Simulation summary

bare β-Si3N4 (0001) surface, Si atom (in C8H21N2Si; bonded to H and 2 N, and to N of the surface) of reacted SiH2(NEt2)2 (split into C8H21N2Si (on N and Si) and H (on Si)), coverage 0.67 per nm² by PBEsol ΔSCF on r²SCAN+rVV10 geometries (remark: not checked against measurements; the surface is metastable, as it has a lower form; other products may be lower) → core-level Si 2p3/2 binding-energy shift (relative to Si bonded to 2 H and 2 N in gaseous SiH2(NEt2)2) 1.36 eV
bare β-Ga2O3 (010) surface, Si atom (in Cl4Si2; bonded to 2 Cl and Si, and to O of the surface; Si-Cl 2.05 to 2.09 Å, Si-Si 2.36 Å, Si-surface O 1.64 Å) of reacted Si2Cl6 (split into Cl4Si2 (on O) and 2 × Cl (on Ga)), coverage 0.73 per nm² by PBEsol ΔSCF on r²SCAN+rVV10 geometries (remark: not checked against measurements; the surface is metastable, as it has a lower form; other products may be lower) → core-level Si 2p3/2 binding-energy shift (relative to Si bonded to 3 Cl and Si in gaseous Si2Cl6) -1.43 eV
pristine Cu2O (111) facet, Si atom (in H8NSi3; bonded to 2 H and N, and to O of the surface) of reacted trisilylamine (split into H8NSi3 (on Cu and O) and H (on Cu)), coverage 0.81 per nm² by PBEsol ΔSCF on r²SCAN+rVV10 geometries (remark: not checked against measurements; another termination may be more stable; the surface is metastable, as it has a lower form; other products may be lower) → core-level Si 2p3/2 binding-energy shift (relative to Si bonded to 3 H and N in gaseous SiH3(NSi2H6)) -0.48 eV
pristine GaAs (110) facet, Si atom (in H2ISi; bonded to 2 H and I, and to As of the surface) of reacted SiH2I2 (split into H2ISi (on As) and I (on Ga)), coverage 0.74 per nm² by HSE06 ΔSCF on r²SCAN+rVV10 geometries (remark: not checked against measurements; other products may be lower) → core-level Si 2p3/2 binding-energy shift (relative to Si bonded to 2 H and 2 I in gaseous SiH2I2) -1.86 eV
hydroxylated wurtzite ZnO(10-10) (OH_t 3.0 nm⁻², OH_br 3.0 nm⁻², H2O 3.0 nm⁻²), Si atom (in Cl5Si2; bonded to 3 Cl and Si) of the adsorbed product of the step O-H* + Si2Cl6 → O-Si(SiCl3)Cl2* + HCl (SiCl3 = trichlorosilyl), coverage 0.75 per nm² by PBEsol ΔSCF on r²SCAN+rVV10 geometries (remark: not checked against measurements; the product may have lower forms) → core-level Si 2p3/2 binding-energy shift (relative to Si bonded to 3 Cl and Si in gaseous Si2Cl6) -1.57 eV
adsorbate-free Ta (110) facet, Si atom (in ClH2Si; bonded to 2 H and Cl, and to 3 Ta of the surface) of the adsorbed product of the step SiH2Cl2 → SiH2Cl* + Cl*, coverage 0.81 per nm² by r²SCAN ΔSCF on r²SCAN+rVV10 geometries (remark: not checked against measurements; the product may have lower forms) → core-level Si 2p3/2 binding-energy shift (relative to Si bonded to 2 H and 2 Cl in gaseous SiH2Cl2, after adding the adsorbate-free surface's work function) -3.88 eV, initial-state part of the Si 2p3/2 shift (relative to Si bonded to 2 H and 2 Cl in gaseous SiH2Cl2, after adding the adsorbate-free surface's work function) -0.35 eV, final-state (screening) part of the Si 2p3/2 shift (relative to Si bonded to 2 H and 2 Cl in gaseous SiH2Cl2, after adding the adsorbate-free surface's work function) -3.53 eV
pristine GaN (10-10) facet, Si atom (bonded to 3 H and N) of intact adsorbed SiH3(NiPr2), coverage 1.01 per nm² by HSE06 ΔSCF on r²SCAN+rVV10 geometries (remark: not checked against measurements; at best metastable, as a reacted form is lower) → core-level Si 2p3/2 binding-energy shift (relative to Si bonded to 3 H and N in gaseous SiH3(NiPr2)) 0.27 eV
(111) surface of iridium with 25% of its fcc hollows occupied by oxygen in a 2×2 superstructure, Si atom (in Br2Si; bonded to 2 Br, and to O and Ir of the surface) of reacted SiBr4 (split into Br2Si (on Ir and O) and 2 × Br (on Ir)), coverage 0.98 per nm² by RPBE ΔSCF on r²SCAN+rVV10 geometries (remark: not checked against measurements; other products may be lower) → core-level Si 2p3/2 binding-energy shift (relative to Si bonded to 4 Br in gaseous SiBr4, after adding the adsorbate-free surface's work function) -3.30 eV
gaseous silicon dichloride (SiCl2), Si atom (bonded to 2 Cl), isolated molecule by all-electron r²SCAN ΔSCF on r²SCAN+rVV10 geometries → core-level Si 2p3/2 binding-energy shift (relative to Si bonded to 4 H in gaseous SiH4) 1.93 eV